When Ge2H6 adsorbed on methylated amorphous SiO2 with 2.8 Si-CH3/nm² and 1.4 OH/nm² (model of SiOCH) (supercell area of 1.45 nm²) is calculated with transition-state theory on HSE06-D3(BJ)//r²SCAN+rVV10 (remark: not checked against measurements; one patch of a glass that a learned potential made; the slab may have a lower form), the Arrhenius activation energy of molecular desorption (250 °C) is 0.49 eV, the log10 of the rate constant of molecular desorption in s⁻¹ (150 °C) is 9.9, the log10 of the rate constant of molecular desorption in s⁻¹ (250 °C) is 11.0, the log10 of the rate constant of molecular desorption in s⁻¹ (350 °C) is 11.8 and the log10 of the rate constant of molecular desorption in s⁻¹ (450 °C) is 12.3.